Calculated properties

At the DFT (r2SCAN) level, Np2 Pt2 Tl1 (space group P4/mbm) (remark: not the ground state; doubtful: it includes the strain energy of another functional's geometry) shows a heat of formation of -0.69 eV per atom.
At the r2SCAN+D3(BJ) level, As5 Ga1 Se6 Te3 (space group P3m1) shows a heat of formation of -0.08 eV per atom.